Within PBEsol, Li2TaNbO6 (space group C2/m, monoclinic) (remark: doubtful) is found to have an electron band mass of 3.48 m_0.

Within PBE, Li2AgCl3 (space group Immm, orthorhombic) (+2.4% (100) biaxial strain) is found to have an electron band mass of 0.44 m_0.